First-principles data

Compound; Space group; System; Method; Remark; Result
MoCrC; P21/c; no spin; r²SCAN; -; "mass per unit volume 7.99 g/cm^3; cohesive energy per atom 5.57 eV per atom; electronic density of states at the Fermi level N(E_F) 0.723 per eV per atom"
Ge5Te4Se; I4/mmm; -; r2SCAN+rVV10; -; "mass per unit volume 6.24 g/cm^3; cohesive energy per atom 3.34 eV per atom"
Ca3Pd2Sn2; Pbcm; -; r²SCAN; -; calculated E_gap 0.0 eV
HfZr2Si2; P4/mbm; (001) surface; r²SCAN; on the Zr side of (001), next to Zr; "r2SCAN E_act for surface dissociation of CH4 (gas-phase initial state) 0.412 eV; ΔE‡_diss(CH4*, r²SCAN) 0.59 eV; TS energy for CH4 bond scission calculated with the r2SCAN meta-GGA 0.41 eV"